First-principles data

Formula & Space group & Theory & Shear elastic modulus [GPa] & E [GPa] \\
\hline
Co5Ni2Pt5 & P4/mmm & DFT (r2SCAN) & 93 & 242 \\
MAX-phase CGaMn2 & - & DFT (r2SCAN) & 97 & 243 \\
Ba12Mg2ZrAs8Se4 & P2 & r2SCAN+rVV10 & 20 & 52 \\
Li7BaBi & P3m1 & DFT-PBEsol & 8 & 21 \\
B2Br24Cl6F8GaRb31 & R3m & r2SCAN+rVV10 & 8 & 20 \\
Nb5Ru3 & Im-3m & DFT (r2SCAN) & 81 & 217 \\
sudburyite (PdSb) & - & DFT (r2SCAN) & 33 & 91 \\
La4MgNi & F-43m & DFT-PBEsol & 17 & 44 \\
CuBi2Sb2 & R-3m & r2SCAN+D4 & 11 & 29 \\
AsGaO4 & P2/c & r2SCAN+rVV10 & 26 & 62 \\
Sn(OH)F & P212121 & r2SCAN+rVV10 & 8 & 21 \\
BeP4Zn & P2_1/c & DFT (r2SCAN) & 57 & 139 \\
Cs3Se5VZn & C2/m & r2SCAN+rVV10 & 5 & 14 \\
Ti25Pd27Sn26 & R3 & DFT (r2SCAN) & 45 & 122 \\
ZnAl & R-3m & DFT (r2SCAN) & 22 & 61 \\
Fe3Pd & P4/nmm & DFT (r2SCAN) & 59 & 158 \\